Calculated properties

Task: estimate the BEEF-vdW result for NbRh2 in P63/mmc (on the lattice of NbCo2).
Answer: mean density of states in a window of roughly ±0.4 eV centred on EF 1.055 states/eV per atom

Q: What does DFT-PBEsol give for FeP3O7 in #20 (remark: not the ground state; doubtful)?
A: The mean density of states in a window of roughly ±0.4 eV centred on EF is 0.410 states/eV per atom.

Q: What does OFR2 give for Al2Nb4BC in #149 (on the lattice of Nb4Ga2BC)?
A: The mean density of states in a window of roughly ±0.4 eV centred on EF is 0.374 states/eV per atom.

Task: estimate the TM result for Ga4Au4Se7Te in #156.
Answer: mean density of states in a window of roughly ±0.4 eV centred on EF 0.501 states/eV per atom

Task: estimate the MS2 result for AlTiB4 in #191 (+3% biaxial strain in the (11-20) plane).
Answer: mean density of states in a window of roughly ±0.4 eV centred on EF 0.217 states/eV per atom

Q: What does hybrid DFT (HSE06) give for Pd3InSn2 in P6/mmm (P6/mmm order with 60% unlike pairs)?
A: The mean density of states in a window of roughly ±0.4 eV centred on EF is 0.234 states/eV per atom.

Q: What does DFT-PBEsol give for W3Sr2O8 in #12 (-2.4% biaxial strain in the (010) plane)?
A: The mean density of states in a window of roughly ±0.4 eV centred on EF is 0.123 states/eV per atom, the ΔE vs. the undeformed cell is 14.79 meV per atom and the half-trace of the in-plane stress tensor (compression negative) is -7.408 GPa.

Task: estimate the AM05 result for Y8P4TeSe3 in Imm2 (at 2 GPa).
Answer: mean density of states in a window of roughly ±0.4 eV centred on EF 0.358 states/eV per atom

Task: estimate the OFR2 result for Mo2CAs in Pmm2.
Answer: mean density of states in a window of roughly ±0.4 eV centred on EF 0.467 states/eV per atom

Task: estimate the DFT-PBEsol result for NiK3O2 in #136 (remark: doubtful: the average over energy may be far from the value at the Fermi level itself, and can even change the other way).
Answer: mean density of states in a window of roughly ±0.4 eV centred on EF 0.471 states/eV per atom

Task: estimate the SCAN+rVV10 result for Ag2P2S7 in #12.
Answer: mean density of states in a window of roughly ±0.4 eV centred on EF 0.501 states/eV per atom

Q: What does r2SCAN+rVV10 give for Ni4TiHf2Ge4 in #71 (+1.6% uniaxial strain along [010])?
A: The mean density of states in a window of roughly ±0.4 eV centred on EF is 0.409 states/eV per atom, the ΔE vs. the undeformed cell is 2.219 meV per atom and the stress along the uniaxial loading direction (positive for tension) is 3.228 GPa.